First-principles data

2H-MoS2 (P63/mmc) with Re on 12.5% of the Mo sites (2.3×10²¹ cm⁻³), bulk layered crystal, periodic array of neutral dopants, at the undoped r2SCAN+rVV10 lattice, no spin-orbit coupling by r²SCAN on r²SCAN+rVV10 geometries (remark: not checked against measurements) → center of the conduction-band Re d level relative to the valence band edge 1.25 eV, lower edge of the resonant Re d level in the CB with respect to the VBM 0.760 eV, Re d-level top in the CB (relative to VBM) 1.42 eV, degree of filling of the Re d-derived band lying in the conduction band 22 %, dopant (Re) contribution to the Re d level within the conduction band (CB) 33 %